DFT results

r²SCAN+U run on Ba3CuSb2O9 (C2/m) finished: mean atomic volume = 13.7 Å3/atom
r2SCAN run on Ti4Nb3Rh (#47) finished: mean atomic volume = 16.6 Å3/atom
r2SCAN run on YBi2NpO8 (Cmmm) finished: mean atomic volume = 15.9 Å3/atom
r2SCAN run on CaScAuSn (F-43m) finished: mean atomic volume = 23.2 Å3/atom
r²SCAN+rVV10 run on C14H9Fe2O7PS2 (#2) finished: mean atomic volume = 12.2 Å3/atom
r2SCAN run on Ca2YRhO6 (#14) finished: mean atomic volume = 12.7 Å3/atom
r2SCAN run on SrPb(OH)2Br2 (#8) finished: mean atomic volume = 19.6 Å3/atom
r2SCAN run on Pt5CdP (#123) finished: mean atomic volume = 15.7 Å3/atom
r2SCAN run on Sr2AgAu3As4 (#115) finished: mean atomic volume = 22.2 Å3/atom
r2SCAN run on Zn4Al3 (P-1) finished: mean atomic volume = 15.2 Å3/atom
r2SCAN run on RhIrIn2 (#225) finished: mean atomic volume = 16.6 Å3/atom
r2SCAN run on Fe14CoZn (#65) finished: mean atomic volume = 11.7 Å3/atom